MoF6 (molybdenum hexafluoride) (Im-3m), at 6 GPa
functional: HSE06+D3
lowest q = 0 optical phonon frequency ν_opt (minus sign if imaginary): -121.8 cm-1